DFT results

1. 3C-SiC (space group F-43m) doped with 1.5×10²¹ cm⁻³ V occupying 3.12% of the C sites, neutral impurities periodically arranged on sites of 3m symmetry, undoped crystal's r2SCAN cell dimensions, no spin-orbit interaction: LAK on r2SCAN geometries (remark: not checked against measurements; the valence band edge is ill-defined) calculated mean energy of the minority-spin V d level in the gap (above the valence band edge) 0.880 eV, calculated bottom of the minority-spin V d level in the gap (above the valence band edge) 0.69 eV, calculated top of the minority-spin V d level in the gap (above the valence band edge) 1.01 eV, filling of the minority-spin V d level in the gap 100 %, share on V of the minority-spin V d level in the gap 42 %